Simulation summary

tetragonal HfZrMoRh in P4mm, tetragonal by DFT (PBEsol) => lowest optical phonon at the zone centre (negative if imaginary) 95.25 cm⁻¹
Sc2SSeTe in P21/m by rVV10 => lowest optical phonon at the zone centre (negative if imaginary) 56.76 cm⁻¹
monoclinic ordered InTe$_{0.5}$Se$_{0.5}$ in Cm, monoclinic by rVV10 (remark: doubtful: it relaxed to a cell whose proportions differ from the given one's by over 8%) => lowest optical phonon at the zone centre (negative if imaginary) 48.12 cm⁻¹
tetragonal Zr$_2$Ti$_2$PbP in I4mm, tetragonal by DFT (PBEsol) => lowest optical phonon at the zone centre (negative if imaginary) 98.84 cm⁻¹
LaAuNiZn in R3m by DFT (PBEsol) => lowest optical phonon at the zone centre (negative if imaginary) 91.88 cm⁻¹, resistivity from phonons at 300 K (in the basal plane) 15.78 μΩ cm, resistivity from phonons at 300 K (along c) 34.30 μΩ cm, electron-phonon coupling constant λ 0.341, electrons' mean free path at 300 K 7.417 nm
Sc2ZnIn in Fm-3m by HISS => lowest optical phonon at the zone centre (negative if imaginary) 137.0 cm⁻¹
trigonal La$_3$In$_2$Ga in P-3m1, trigonal, ε_[11-20] = +0.75%, uniaxial by r2SCAN meta-GGA => lowest optical phonon at the zone centre (negative if imaginary) 59.18 cm⁻¹
Ti3GeO8 in C2/m by DFT (PBEsol) => lowest optical phonon at the zone centre (negative if imaginary) -117.1 cm⁻¹
hexagonal YSi$_2$ in P6/mmm, hexagonal by DFT (PBEsol) => lowest optical phonon at the zone centre (negative if imaginary) 137.2 cm⁻¹
La3Zn2Ga in P4/mmm, +1.5% biaxial strain in the (100) plane, other dimensions held by r2SCAN meta-GGA => lowest optical phonon at the zone centre (negative if imaginary) 55.64 cm⁻¹
HfNb2O7 in Pa-3, at 4 GPa by r2SCAN meta-GGA => lowest optical phonon at the zone centre (negative if imaginary) -25.15 cm⁻¹, mean electronic relative permittivity 3.503, long-wavelength refractive index (mean over directions) 1.872, birefringence (extraordinary less ordinary index) 0.000
tetragonal GeNi$_3$Si$_2$ in P4mm, tetragonal by DFT (PBEsol) => lowest optical phonon at the zone centre (negative if imaginary) 104.7 cm⁻¹
tetragonal ZrCuSi$_2$ in P4/nmm, tetragonal by HSE06 hybrid DFT => lowest optical phonon at the zone centre (negative if imaginary) 143.9 cm⁻¹
orthorhombic Tl$_2$H$_2$I$_3$Br in Fmm2, orthorhombic by r2SCAN meta-GGA => lowest optical phonon at the zone centre (negative if imaginary) 19.25 cm⁻¹, mean electronic relative permittivity 4.767, long-wavelength refractive index (mean over directions) 2.183
orthorhombic RbHS in Cmcm, orthorhombic, 3 GPa by DFT (PBEsol) => lowest optical phonon at the zone centre (negative if imaginary) 55.28 cm⁻¹, mean electronic relative permittivity 3.405, long-wavelength refractive index (mean over directions) 1.845
tetragonal TaGa$_2$Al in I-4m2, tetragonal by DFT (PBEsol) => lowest optical phonon at the zone centre (negative if imaginary) 98.64 cm⁻¹, resistivity from phonons at 300 K (in the basal plane) 24.10 μΩ cm, resistivity from phonons at 300 K (along c) 33.26 μΩ cm, electron-phonon coupling constant λ 0.116, electrons' mean free path at 300 K 25.08 nm